Calculated properties

Se-decorated O vacancy near the interface of amorphous SiO$_{2}$ on amorphous InGaZnO$_{4}$ (interface model 2), 0.5 Å from interface 1 on the amorphous InGaZnO$_{4}$ side / HISS (remark: one site in one model; includes a wider rearrangement of the stack; the same calculation in HSE06 missed its lab check) / E$_{t}$ − E$_{v}$ (+2/0), a-InGaZnO$_{4}$: 2.15 eV